chalcopyrite BeGeAs2 / r2SCANh / total magnetic moment per atom 0.00 μ_B/atom
yttrium zirconium germanide (Y2Zr3Ge4) (space group P2_1/c) / r²SCAN / total magnetic moment per atom 0.00 μ_B/atom
TaCo2B3 (space group Pnma) / r²SCAN / total magnetic moment per atom 0.29 μ_B/atom
Ba2GeAs2 (space group P2_1/c) / r2SCAN+rVV10 / total magnetic moment per atom 0.00 μ_B/atom
manganese vanadium silicide (Mn2VSi) (space group Fm-3m) / r²SCAN / total magnetic moment per atom 0.25 μ_B/atom
Pt5PbSi (space group P4/mmm) / r²SCAN / total magnetic moment per atom 0.00 μ_B/atom
hafnium gallium antimonide (Hf3Ga2Sb) (space group Cmcm) / r²SCAN / total magnetic moment per atom 0.00 μ_B/atom
nickel zinc silicide (Ni8ZnSi2) (space group Immm) / r²SCAN / total magnetic moment per atom 0.00 μ_B/atom
yttrium gallium telluride (Y3GaTe2) (space group Immm) / r²SCAN / total magnetic moment per atom 0.00 μ_B/atom
TiTa3Nb2 (space group Cmmm) / r²SCAN / total magnetic moment per atom 0.00 μ_B/atom
Nd-Cu-Ga compound Nd3CuGa3 (space group C2/m) / r²SCAN (remark: 4f moments left out) / total magnetic moment per atom 0.00 μ_B/atom
zirconium chloride (Zr2Cl) (space group P-3m1) / r²SCAN (remark: the magnetic order is undecided) / total magnetic moment per atom 0.00 μ_B/atom
monoclinic WO2 (space group P2_1/c) / r²SCAN / total magnetic moment per atom 0.00 μ_B/atom
Cr-Cu compound CrCu63 (space group Fm-3m) / r²SCAN / total magnetic moment per atom 0.07 μ_B/atom
Ir-Zn-In compound IrZnIn (space group Pnma) / r²SCAN / total magnetic moment per atom 0.00 μ_B/atom
calcium cadmium zirconium oxide (Ca7CdZr12O32) (space group Cm) / r²SCAN / total magnetic moment per atom 0.00 μ_B/atom
Hg2CdTe2Se (space group Imm2) / r2SCAN+rVV10 / total magnetic moment per atom 0.00 μ_B/atom
TiP-type ZrAs / r²SCAN / total magnetic moment per atom 0.00 μ_B/atom
Er-Cu-Ga compound Er3CuGa3 (space group C2/m) / r²SCAN (remark: 4f moments left out) / total magnetic moment per atom 0.00 μ_B/atom
Bi3AsS6 (space group P2_1/m) / r2SCAN+rVV10 / total magnetic moment per atom 0.00 μ_B/atom
LaCoSbO (space group P4/nmm) / r²SCAN / total magnetic moment per atom 0.00 μ_B/atom
Cr2O(PO4) (space group C2/c) / r2SCAN+U+rVV10 / total magnetic moment per atom 0.00 μ_B/atom
strontium ruthenium boride (SrRuB) (space group P4/nmm) / r2SCAN+rVV10 / total magnetic moment per atom 0.00 μ_B/atom
zinc indium aluminum sulfide (ZnInAlS4) (space group P2_1/m) / r2SCAN+rVV10 / total magnetic moment per atom 0.00 μ_B/atom